First-principles data

r2SCAN+rVV10 gives C4H6N6O3 (No. 15) a B/G of 1.78, a compressional wave velocity of 4.13 km/s, a sound velocity v_T (shear mode) of 2.34 km/s, a Debye-averaged speed of sound of 2.61 km/s, a T_Debye of 370 K and a minimum phonon thermal conductivity of 1.1 W m⁻¹ K⁻¹. r2SCAN+rVV10 gives Gd(NO3)3·6H2O (P-1) an average QTAIM charge of N of 0.89 e, an average QTAIM charge of H of 0.64 e, an average QTAIM charge of Gd of 2.30 e and an average QTAIM charge of O of -0.84 e.